Calculated properties

1. orthorhombic Sr2MnRh2 in Immm: DFT-r2SCAN (remark: metallic, and in good metals electrons carry most of the heat) B/G 2.36, longitudinal sound velocity 3.96 km s⁻¹, shear wave velocity 2.06 km s⁻¹, average acoustic velocity 2.30 km s⁻¹, Debye temperature 241 K, κ_min 0.55 W/(m·K)
2. orthorhombic YbBr2 (ytterbium(II) bromide) in Pbca: r2SCAN+rVV10 B/G 1.99, longitudinal sound velocity 2.94 km s⁻¹, shear wave velocity 1.61 km s⁻¹, average acoustic velocity 1.80 km s⁻¹, Debye temperature 175 K, κ_min 0.37 W/(m·K)